DFT results

1. OH-terminated Cu2O(100) (5.6 bridging groups per nm², a model for native Cu oxide) relative to OH-terminated amorphous SiO2 (4.1 groups per nm²), initial uptake of HfCl4 after the inhibitor (dimethylamino)trimethylsilane (100 Pa; a full layer wherever it stays), precursor at 10 Pa: transition-state theory on rev-vdW-DF2//r2SCAN+rVV10 (no better than guessing on published processes) (remark: this method missed its lab check on sticking probabilities; first steps on ideal surfaces, not a film's selectivity; one patch of a glass that a learned potential made; the limits are for a further step that takes 1 s or no time; the slab has a lower form; this approach missed its lab check on selectivity; uptake on SiO2 may be too high; uptake on oxidised Cu is rough) lower-bound log₁₀ uptake-rate ratio, oxidised Cu/SiO2, at 150 °C -6.1, lower-bound log₁₀ uptake-rate ratio, oxidised Cu/SiO2, at 250 °C -4.3, upper bound on log10(rox-Cu/r_SiO2) at 150 °C -2.2, upper bound on log10(rox-Cu/r_SiO2) at 250 °C -1.9